We ran r2SCAN+rVV10 on the etch step (*Si)2SnF2 + HF(g) → (*Si)SnF3 + *SiH (HF breaking the Sn-Si back bond; once the site has reacted with 1 F2; Sn in place of the reacting Si atom) on dimerized Si(100)-(2×1) with one terminal Si-F bond per dimer atom (1.18 nm² cell) (remark: its k-points omit Γ, so the gap may be too wide) and found that its theoretical band gap of the thin slab before the reaction step, including surface states is 1.40 eV, its theoretical gap between the highest occupied and lowest unoccupied levels of the thin slab at the TS, including surface states is 1.22 eV and its theoretical thin-slab energy gap with the products still on the surface, taking surface states into account is 1.56 eV.

When the reaction CH2C* → CHC* + H* on Al/Rh-terminated RhAl(110) is calculated with RPBE//rev-vdW-DF2 (remark: not checked against measurements), the energy of reaction with all species adsorbed separately is 0.03 eV.

We ran scalar-relativistic ωB97M-V on a two-atom system of uncharged Mn and Ir in free space (lowest electronic state found, head-on collision, by centre-of-mass energy) (remark: not checked against measurements; lacks spin-orbit coupling, which matters here) and found that its distance of closest approach r_0 at E = 1 eV is 1.795 Å, its distance of closest approach r_0 at E = 3 eV is 1.688 Å, its distance of closest approach r_0 at E = 10 eV is 1.491 Å, its distance of closest approach r_0 at E = 30 eV is 1.290 Å and its distance of closest approach r_0 at E = 100 eV is 1.063 Å.

We ran r2SCAN+rVV10 on one Pt atom on free-standing monolayer 1H-WSe2 with one W vacancy (at the transition state for passing through) and found that its z coordinate relative to the sheet's mid-plane is 0.00 Å, its net atomic charge of Pt from Bader analysis is -0.04 e, its Hirshfeld atomic spin moment, Pt is 0.00 μB, its total spin moment M_tot is 0 μB, its shortest platinum–selenium distance is 2.44 Å and its shortest platinum–tungsten distance is 2.80 Å.

When the gas-phase dissociative electron attachment e⁻ + GeMe2(OH)2 → GeMe(OH)2 + CH3⁻ is calculated with PBE0-D3(BJ)//ωB97X-D3(BJ) (remark: not checked against measurements), the minimum energy thermochemically required for the reaction at 0 K is 3.39 eV.

We ran RPBE//PBE0-D3(BJ) on the gas-phase reaction Si(CH3)3(N(CH3)2) → SiH(CH3)3 + CH3NCH2 (remark: the same calculation in ωB97M-V missed its lab check on main-group barriers) and found that its enthalpy of activation at 298 K for a single step is 307.3 kJ mol⁻¹.

When the gas-phase dissociative ionization e⁻ + Ru(CO)4(NCMe) → Ru(CO)3(NCMe) + CO⁺ + 2 e⁻ (NCMe: acetonitrile) is calculated with PBE0-D3(BJ)//ωB97X-D3(BJ) (remark: not checked against measurements), the minimum energy thermochemically required for the reaction at 0 K is 15.21 eV.

We ran r2SCAN+rVV10//rev-vdW-DF2 on O2_ads on cobalt (0001) (remark: the same calculation in rev-vdW-DF2 missed its lab check; its magnetic state may differ from rev-vdW-DF2's; some starts fell apart, so it may be short-lived) and found that its chemisorption or physisorption energy (negative if bound) is -0.85 eV and its energy of formation from H2O(g) and H2(g) is 4.12 eV.